a Σ5(310) grain boundary in Mo with C in hole 1 | r²SCAN (CP2K, on a learned potential's structure) | specific resistance: 1.691 fΩ m²